Calculated properties

crystal & space group & case & functional & remark & E$_{strain}$ [meV/atom] & half-trace of the in-plane stress tensor (compression negative) [GPa] \\
\hline
In2AsP & P-4m2 & -2.4% biaxial strain in the (001) plane & GFN1-xTB (tight binding) & - & 6.278 & -1.563 \\
Ni$_2$CoSi$_6$ & Immm & (001) in-plane biaxial strain of +1.5% & GFN1-xTB (tight binding) & - & 3.062 & 1.826 \\
GaAl5As6 & Pmm2 & +1.5% biaxial strain in the (001) plane & GFN1-xTB (tight binding) & - & 2.285 & 1.089 \\
BaSrTi2O6 & Imm2 & +1.5% biaxial strain in the (001) plane & rigid-ion Morse (force field) & doubtful & 5.923 & 4.952 \\